According to r2SCAN with HSE06 band edges, the Cr<sub>Ga</sub> defect in monoclinic Cr<sub>2</sub>GaO<sub>8</sub>Rb (#12) (μ<sub>i</sub> fixed by the host's decomposition phases) (remark: further charges may be stable) has a formation energy E<sub>f</sub> of the defect with charge 0 for a Fermi level at the top of the valence band of 0.03 eV. According to DFT (r2SCAN), diffusion of interstitial chlorine in cubic BN (#216) (zinc-blende, charge state -1) (remark: only the highest hops were relaxed with spin polarisation) has a migration energy along at least the [0 1 0] direction of 2.55 eV. According to DFT (r2SCAN), tetragonal IrMnZr<sub>2</sub> (#123) has a principal EFG component V<sub>zz</sub> at the Ir site of -8.06 ×10²¹ V/m², an asymmetry parameter of the electric field gradient at Ir of 0.00, an Ir NQCC (absolute value) of 159 MHz and a highest ν<sub>NQR</sub>(Ir) of 79.5 MHz. According to r2SCAN with HSE06 band edges, H vacancy in Pb(OH)I (Pnma) (in equilibrium with the phases into which the crystal would decompose) (remark: further charges may be stable) has a formation energy E<sub>f</sub> of the defect with charge +1 for a Fermi level at the top of the valence band of 1.08 eV. According to DFT (r2SCAN), the 193Ir Mössbauer resonance in orthorhombic HfIn<sub>3</sub>Ir<sub>2</sub>Zr<sub>2</sub> (#38) has a QS(Ir) of 3.85 mm/s, a principal EFG component V<sub>zz</sub> at the Ir site of 25.0 ×10²¹ V/m² and an asymmetry parameter of the electric field gradient at Ir of 0.05. According to r2SCAN + spin-orbit coupling, tetragonal CrLaP<sub>2</sub>Ru (#119) has a m<sub>orb</sub>(Cr) for M ∥ c of 0.007 μB, a m<sub>orb</sub>(Ru) for M ∥ c of 0.007 μB and a Cr orbital moment for magnetization along the a axis of 0.008 μB. According to DFT (r2SCAN), monoclinic As<sub>2</sub>O<sub>9</sub>Te<sub>2</sub> (#9) has a hole-polaron mass m<sub>pol</sub> of 12 mₑ. According to DFT (r2SCAN), a-SiO<sub>2</sub> with a MoZr metal gate (remark: a learned potential made the glass) has a work per unit area to separate the interface without relaxation of 2.133 J/m². According to DFT (r2SCAN), monoclinic MgSeO<sub>3</sub>·2H<sub>2</sub>O (#14) has a m*<sub>pol</sub> (electron) of 7.8 mₑ. According to hybrid DFT (HSE06), the F<sub>O</sub> defect in orthorhombic MgO<sub>6</sub>Pt<sub>3</sub> (#65) (4j, frac. coords. 0 0.15 0.5) has an ε(1+/1-) − E<sub>v</sub> of 0.42 eV and an E<sub>c</sub> − ε(1+/1-) of 0.91 eV. At the DFT (r2SCAN) level, rhombohedral BiCaF<sub>6</sub> (#148) shows a distance to the convex hull of 90 meV atom⁻¹, an atomisation energy per atom of 4.12 eV per atom and an energy of formation including the spin-orbit interaction of -2.840 eV per atom. According to r2SCAN with HSE06 band edges, the La<sub>Ba</sub> defect in tetragonal Ba<sub>3</sub>In<sub>2</sub>O<sub>6</sub> (#139) (Wyckoff position 2a at (0, 0, 0), chemical potentials most favourable to the defect) (remark: further charges may be stable; Its formation energy is below zero at every Fermi level, so either the crystal takes up this defect in bulk, or a competing phase that would limit it isn't listed) has a formation energy E<sub>f</sub> of the defect with charge +1 for a Fermi level at the top of the valence band of -2.29 eV and a formation energy E<sub>f</sub> of the defect with charge 0 for a Fermi level at the top of the valence band of -0.21 eV. At the r2SCAN + spin-orbit coupling level, monoclinic BK<sub>3</sub>P<sub>2</sub> (#15) shows a thermoelectric power of the undoped crystal at 900 K of -665 μV K⁻¹. According to r2SCAN with HSE06 band edges, the C<sub>O</sub> defect in monoclinic BaO<sub>9</sub>Te<sub>4</sub> (#15) (at (0.01, 0.5, 0.06), Wyckoff 8f, defect E<sub>form</sub> minimized over allowed chemical potentials) (remark: further charges may be stable) has a formation energy E<sub>f</sub> of the defect with charge +3 for a Fermi level at the top of the valence band of 0.17 eV and a formation energy E<sub>f</sub> of the defect with charge +2 for a Fermi level at the top of the valence band of 1.51 eV. At the r2SCAN + spin-orbit coupling level, positive charge carriers (holes) in orthorhombic PtTaTe<sub>5</sub> (#63) (remark: The undoped crystal's own electrons and holes change the coefficient by 10 μV/K or more up to 10²¹ per cm³ at 300 K, up to 10²¹ at 600 K and up to 10²¹ at 900 K, and the second set's often at heavier doping and lower temperature too. Those values hang on the overlap, and on giving electrons and holes the same relaxation time. r2SCAN can close a real gap) shows a maximum PF/τ at 600 K of 0.43 ×10¹⁰ W/(m K² s) and a maximum PF/τ at 900 K of 0.73 ×10¹⁰ W/(m K² s). According to hybrid DFT (HSE06), the v<sub>Mg</sub> defect in orthorhombic MgO<sub>4</sub>Zn<sub>3</sub> (#31) has an ε(2+/1+) − E<sub>v</sub> of 0.69 eV and an E<sub>c</sub> − ε(2+/1+) of 2.52 eV. At the HSE06 + spin-orbit coupling level, tetragonal BiFS<sub>2</sub>Sr (#129) shows an intrinsic electron or hole concentration at room temperature of 6.4e+13 cm⁻³. According to r2SCAN+U, A-site-ordered perovskite Cr<sub>4</sub>LaMn<sub>3</sub>O<sub>12</sub> (at 300 kelvin) has a frequency at 50% cumulative lattice thermal conductivity for 100 nm grains of 103 cm^-1 and a frequency at 90% cumulative lattice thermal conductivity for 100 nm grains of 294 cm^-1. At the DFT (r2SCAN) level, orthorhombic Hf<sub>2</sub>In<sub>3</sub>Ti<sub>3</sub> (#71) shows a θ<sub>CW</sub> of 7.9 K. At the r2SCAN+U level, YFeIrO6 (P-31c) shows a principal EFG component V<sub>zz</sub> at the Ir site of 1.91 ×10²¹ V/m² and an asymmetry parameter of the electric field gradient at Ir of 0.00. According to HSE06 + spin-orbit coupling, positive charge carriers (holes) in orthorhombic Ba<sub>5</sub>In<sub>4</sub>S<sub>7</sub>Te<sub>4</sub> (#44) has a maximum PF/τ at room temperature of 3.0 ×10¹⁰ W/(m K² s), a maximum PF/τ at 600 K of 5.4 ×10¹⁰ W/(m K² s) and a maximum PF/τ at 900 K of 7.7 ×10¹⁰ W/(m K² s). At the r2SCAN+rVV10 level, the SiO<sub>2</sub>(101) (P4<sub>3</sub>2<sub>1</sub>2)/β-ZrMo<sub>2</sub>O<sub>8</sub>(001) interface shows an ideal work of separation (W<sub>sep</sub>) of 1.35 J/m² and an interfacial dipole shift of -0.03 eV. According to DFT (r2SCAN), trigonal IO<sub>6</sub>PtSr (#149) has a net magnetization of 0.00 μ_B/atom. According to DFT (r2SCAN), Cu2InAlSe2S2 (P1) has a per-axis rms displacement of Cu atoms from equilibrium at 0 K of 0.054 angstrom, a per-axis rms displacement of In atoms from equilibrium at 0 K of 0.041 angstrom, a per-axis rms displacement of Al atoms from equilibrium at 0 K of 0.052 angstrom, a per-axis rms displacement of Se atoms from equilibrium at 0 K of 0.042 angstrom and a per-axis rms displacement of S atoms from equilibrium at 0 K of 0.050 angstrom. According to DFT (r2SCAN), the 197Au Mössbauer resonance in orthorhombic Au<sub>2</sub>Pd<sub>8</sub>Te (#71) has a QS(Au) of 0.18 mm/s, a principal EFG component V<sub>zz</sub> at the Au site of 1.60 ×10²¹ V/m² and an asymmetry parameter of the electric field gradient at Au of 0.68. According to DFT (r2SCAN), ErMg (Pm-3m) has a formation energy from the elements of -0.07 eV per atom. At the r2SCAN+rVV10 level, 1L-BiTeI/1L-Cu<sub>2</sub>WS<sub>4</sub> shows a dipole-induced potential step at the interface of -0.021 eV. According to r2SCAN+U, monoclinic CoO<sub>8</sub>P<sub>2</sub>Pb (#12) has an average volume per atom of 11.9 Å³/atom. According to r2SCAN + spin-orbit coupling, positive charge carriers (holes) in tetragonal Na<sub>2</sub>O<sub>12</sub>P<sub>4</sub>Sr (#125) has a maximum PF/τ at 900 K of 8.9 ×10¹⁰ W/(m K² s). According to DFT (r2SCAN), tetragonal As<sub>2</sub>AuSc (#129) has a principal EFG component V<sub>zz</sub> at the Au site of 10.3 ×10²¹ V/m² and an asymmetry parameter of the electric field gradient at Au of 0.00. According to HSE06 + spin-orbit coupling, Cd2SnSiAs4 (I-42m) has a Seebeck coefficient S (undoped, DOS scattering, 300 K) of -137 μV K⁻¹, a Seebeck coefficient S (undoped, DOS scattering, 600 K) of -71 μV K⁻¹ and a Seebeck coefficient S (undoped, DOS scattering, 900 K) of -48 μV K⁻¹. According to r2SCAN+U, monoclinic BaMn<sub>2</sub>O<sub>7</sub>Tb<sub>2</sub> (#12) (remark: 4f moments left out) has a bulk modulus B of 149 GPa.